First-principles data

compound & symmetry & method & result \\
\hline
Br2 F1 Np1 & R3m & r2SCAN+rVV10 & electron effective mass m$_n$* (density of states) 27 m_0; effective density of states in the conduction band at 300 K 3.6e+21 cm⁻³; energy distance to the next-lowest conduction band with the same spin orientation 0.03 eV; exchange splitting between the conduction band minima of the two spin channels 0.74 eV; effective mass of a hole (m*$_h$) 26 m_0; hole DOS effective mass 10 m_0 \\
phosphorus(III) bromide & Pnma & r2SCAN+rVV10 & electron effective mass m$_n$* (density of states) 3.7 m_0; effective density of states in the conduction band at 300 K 1.8e+20 cm⁻³; energy separation to the next conduction band 0.00 eV; effective mass of a hole (m*$_h$) 1.9 m_0; hole DOS effective mass 2.8 m_0; hole effective density of states (Nv) at 300 K 1.2e+20 cm⁻³ \\
C$_{13}$H$_{15}$AlN$_2$ & P$\bar{1}$ & r2SCAN+rVV10 & electron effective mass m$_n$* (density of states) 5.1 m_0; effective density of states in the conduction band at 300 K 2.9e+20 cm⁻³; energy separation to the next conduction band 0.30 eV; effective mass of a hole (m*$_h$) 3.6 m_0; hole DOS effective mass 3.6 m_0; hole effective density of states (Nv) at 300 K 1.7e+20 cm⁻³ \\
CsPu$_2$Cl$_7$ (cesium plutonium chloride) & Cmmm & r2SCAN+rVV10 & electron effective mass m$_n$* (density of states) 7.6 m_0; effective density of states in the conduction band at 300 K 5.3e+20 cm⁻³; energy distance to the next-lowest conduction band with the same spin orientation 0.03 eV; hole DOS effective mass 23 m_0; hole effective density of states (Nv) at 300 K 2.9e+21 cm⁻³; splitting between the top valence band and the next same-spin band 0.00 eV \\
chromic fluoride & R$\bar{3}$ & r2SCAN+U+rVV10 & electron effective mass m$_n$* (density of states) 11 m_0; effective density of states in the conduction band at 300 K 9.2e+20 cm⁻³; energy distance to the next-lowest conduction band with the same spin orientation 0.07 eV; exchange splitting between the conduction band minima of the two spin channels 0.85 eV; effective mass of a hole (m*$_h$) 22 m_0; hole DOS effective mass 25 m_0 \\
CrZrTaO6 & P42nm & r2SCAN+U & electron effective mass m$_n$* (density of states) 1.4 m_0; effective density of states in the conduction band at 300 K 4.3e+19 cm⁻³; energy distance to the next-lowest conduction band with the same spin orientation 0.32 eV; effective mass of a hole (m*$_h$) 7.1 m_0; hole DOS effective mass 11 m_0; hole effective density of states (Nv) at 300 K 8.9e+20 cm⁻³ \\
Cs$_2$Ac$_2$NpSe$_6$ (cesium actinium neptunium selenide) & C2/m & r2SCAN+rVV10 & electron effective mass m$_n$* (density of states) 13 m_0; effective density of states in the conduction band at 300 K 1.1e+21 cm⁻³; energy distance to the next-lowest conduction band with the same spin orientation 0.00 eV; effective mass of a hole (m*$_h$) 3.6 m_0; hole DOS effective mass 4.9 m_0; hole effective density of states (Nv) at 300 K 2.7e+20 cm⁻³ \\
Bi1 Ce3 Cl4 O4 & Pmm2 & r2SCAN+U & electron effective mass m$_n$* (density of states) 2.0 m_0; effective density of states in the conduction band at 300 K 7.1e+19 cm⁻³; energy distance to the next-lowest conduction band with the same spin orientation 0.18 eV; exchange splitting between the conduction band minima of the two spin channels 0.41 eV; hole DOS effective mass 15 m_0; hole effective density of states (Nv) at 300 K 1.4e+21 cm⁻³ \\
Rb$_4$Y$_3$ScS$_8$ (rubidium yttrium scandium sulfide) & R$\bar{3}$m & r2SCAN+rVV10 & electron effective mass m$_n$* (density of states) 0.81 m_0; effective density of states in the conduction band at 300 K 1.8e+19 cm⁻³; energy separation to the next conduction band 0.04 eV; effective mass of a hole (m*$_h$) 0.88 m_0; hole DOS effective mass 1.8 m_0; hole effective density of states (Nv) at 300 K 5.9e+19 cm⁻³ \\
CsCuZrBr$_6$ (cesium copper zirconium bromide) & C2 & r2SCAN+rVV10 & electron effective mass m$_n$* (density of states) 5.8 m_0; effective density of states in the conduction band at 300 K 3.5e+20 cm⁻³; energy separation to the next conduction band 0.04 eV; effective mass of a hole (m*$_h$) 8.2 m_0; hole DOS effective mass 9.9 m_0; hole effective density of states (Nv) at 300 K 7.8e+20 cm⁻³ \\
C15H13N5O2 & Pc & r2SCAN+rVV10 & electron effective mass m$_n$* (density of states) 5.0 m_0; effective density of states in the conduction band at 300 K 2.8e+20 cm⁻³; energy separation to the next conduction band 0.00 eV; effective mass of a hole (m*$_h$) 4.7 m_0; hole DOS effective mass 6.0 m_0; hole effective density of states (Nv) at 300 K 3.7e+20 cm⁻³ \\
K$_3$CdF$_7$ (potassium cadmium fluoride) & Cm & r2SCAN & electron effective mass m$_n$* (density of states) 18 m_0; effective density of states in the conduction band at 300 K 2e+21 cm⁻³; energy distance to the next-lowest conduction band with the same spin orientation 4.70 eV; effective mass of a hole (m*$_h$) 36 m_0; hole DOS effective mass 28 m_0; hole effective density of states (Nv) at 300 K 3.8e+21 cm⁻³ \\
Cl4 F1 K2 V1 & P4/mmm & r2SCAN+U+rVV10 & electron effective mass m$_n$* (density of states) 19 m_0; effective density of states in the conduction band at 300 K 2e+21 cm⁻³; energy distance to the next-lowest conduction band with the same spin orientation 1.26 eV; effective mass of a hole (m*$_h$) 17 m_0; hole DOS effective mass 13 m_0; hole effective density of states (Nv) at 300 K 1.2e+21 cm⁻³ \\
Zn2AuInS4 & I-42m & r2SCAN & electron effective mass m$_n$* (density of states) 0.14 m_0; effective density of states in the conduction band at 300 K 1.3e+18 cm⁻³; energy separation to the next conduction band 2.38 eV; effective mass of a hole (m*$_h$) 0.82 m_0; hole DOS effective mass 2.0 m_0; hole effective density of states (Nv) at 300 K 7.1e+19 cm⁻³ \\
Cs2KAlP2 & Ibam & r2SCAN+rVV10 & electron effective mass m$_n$* (density of states) 0.40 m_0; effective density of states in the conduction band at 300 K 6.4e+18 cm⁻³; energy separation to the next conduction band 0.00 eV; effective mass of a hole (m*$_h$) 1.1 m_0; hole DOS effective mass 1.8 m_0; hole effective density of states (Nv) at 300 K 6e+19 cm⁻³ \\
CsSc(SeO3)2 & Pnma & r2SCAN & electron effective mass m$_n$* (density of states) 7.9 m_0; effective density of states in the conduction band at 300 K 5.6e+20 cm⁻³; energy separation to the next conduction band 0.00 eV; effective mass of a hole (m*$_h$) 11 m_0; hole DOS effective mass 15 m_0; hole effective density of states (Nv) at 300 K 1.4e+21 cm⁻³ \\
Ra$_2$VBr$_6$ (radium vanadium bromide) & P2$_1$/c & r2SCAN+U+rVV10 & electron effective mass m$_n$* (density of states) 7.9 m_0; effective density of states in the conduction band at 300 K 5.6e+20 cm⁻³; energy distance to the next-lowest conduction band with the same spin orientation 0.07 eV; effective mass of a hole (m*$_h$) 39 m_0; hole DOS effective mass 16 m_0; hole effective density of states (Nv) at 300 K 1.6e+21 cm⁻³ \\
EuPdF$_6$ (europium palladium fluoride) & R$\bar{3}$ & r2SCAN & electron effective mass m$_n$* (density of states) 12 m_0; effective density of states in the conduction band at 300 K 1e+21 cm⁻³; energy distance to the next-lowest conduction band with the same spin orientation 0.31 eV; exchange splitting between the conduction band minima of the two spin channels 0.95 eV; effective mass of a hole (m*$_h$) 6.3 m_0; hole DOS effective mass 6.3 m_0 \\
Cs$_2$CuMoS$_4$ (cesium copper molybdenum sulfide) & Fddd & r2SCAN+rVV10 & electron effective mass m$_n$* (density of states) 2.6 m_0; effective density of states in the conduction band at 300 K 1e+20 cm⁻³; energy distance to the next-lowest conduction band with the same spin orientation 0.01 eV; effective mass of a hole (m*$_h$) 8.7 m_0; hole DOS effective mass 6.0 m_0; hole effective density of states (Nv) at 300 K 3.7e+20 cm⁻³ \\
CsKGa$_2$H$_8$ (cesium potassium gallium hydride) & R$\bar{3}$ & r2SCAN & electron effective mass m$_n$* (density of states) 1.5 m_0; effective density of states in the conduction band at 300 K 4.8e+19 cm⁻³; energy separation to the next conduction band 0.87 eV; effective mass of a hole (m*$_h$) 3.8 m_0; hole DOS effective mass 5.7 m_0; hole effective density of states (Nv) at 300 K 3.5e+20 cm⁻³ \\
α-uranophane (CaU$_2$Si$_2$O$_{10}$(OH)$_2$·5H$_2$O) & - & r2SCAN & electron effective mass m$_n$* (density of states) 15 m_0; effective density of states in the conduction band at 300 K 1.4e+21 cm⁻³; energy separation to the next conduction band 0.00 eV; effective mass of a hole (m*$_h$) 1.1 m_0; hole DOS effective mass 1.8 m_0; hole effective density of states (Nv) at 300 K 6.3e+19 cm⁻³ \\
BaMn3(PO4)3 & Imma & r2SCAN+U & electron effective mass m$_n$* (density of states) 1.6 m_0; effective density of states in the conduction band at 300 K 5.3e+19 cm⁻³; energy distance to the next-lowest conduction band with the same spin orientation 0.66 eV; exchange splitting between the conduction band minima of the two spin channels 2.95 eV; effective mass of a hole (m*$_h$) 4.6 m_0; hole DOS effective mass 2.5 m_0 \\
Ce4N2Se3 & Pnma & r2SCAN & electron effective mass m$_n$* (density of states) 1.9 m_0; effective density of states in the conduction band at 300 K 6.7e+19 cm⁻³; energy distance to the next-lowest conduction band with the same spin orientation 0.00 eV; exchange splitting between the conduction band minima of the two spin channels 0.21 eV; hole DOS effective mass 18 m_0; hole effective density of states (Nv) at 300 K 2e+21 cm⁻³ \\
C15H10BrClO3 & P-1 & r2SCAN+rVV10 & electron effective mass m$_n$* (density of states) 5.4 m_0; effective density of states in the conduction band at 300 K 3.1e+20 cm⁻³; energy separation to the next conduction band 0.23 eV; effective mass of a hole (m*$_h$) 8.8 m_0; hole DOS effective mass 8.1 m_0; hole effective density of states (Nv) at 300 K 5.7e+20 cm⁻³ \\